O in an interstitial site at the coincidence boundary between WSi₂(110) (tetragonal) and SiC(111) (3C polytype, Si-terminated) (1 solute per 0.71 nm², 4:9 surface unit cell match, twist angle 0.2°, SiC strain -1.7% and -2.5%) was studied in DFT-r2SCAN (remark: not checked against measurements; an idealized interface, with no sites tried inside the SiC; includes a transfer of charge that parted faces wouldn't have), where its interstitial-solute segregation energy to the SiC fracture surface from bulk WSi₂ (negative for favorable segregation) equals -5.57 eV.